[PBEsol] rhombohedral RuPdSi4 in R-3m, V_Ru⁰, calculated in a cell of 24 atoms: mean outward shift of the defect site's first shell of neighbours = -0.186 Å, largest shift of a host atom = 1.375 Å